compound & symmetry & method & result \\
\hline
tetragonal Ru$_{4}$SnB$_{2}$ (ruthenium tin boride) & I4/mcm, no. 140 & r2SCAN & volume 13.7 Å³/atom \\
BiNaF4 & P3, #143 & G0W0 with spin-orbit coupling & computed band gap 6.90 eV \\